Calculated properties

hybrid DFT (HSE06) gives hexagonal La3MgAlS7 (space group P6_3, no. 173) a theoretical VBM–CBM gap of 3.36 eV.
DFT (r2SCAN) gives orthorhombic CsBaInBr4 (space group Imma, no. 74) an enthalpy of formation of -1.80 eV per atom.
r²SCAN+U predicts that hexagonal Sr3CoO3I2 (space group P-6m2, no. 187) (remark: the magnetic order is undecided) has a maximum local moment m_max of 2.59 μB, a magnetic polarization J of 0.16 T and a ferromagnetic stabilization energy relative to the lowest competing magnetic order of 0.0 meV per magnetic atom.
r²SCAN+U gives rhombohedral lithium metaarsenate (space group R3c, no. 161) a D_calc of 5.07 g/cc. As measured, LiAsO3 (C2/c) has a density of 3.66 g/cm³ (single crystal, pycnometry).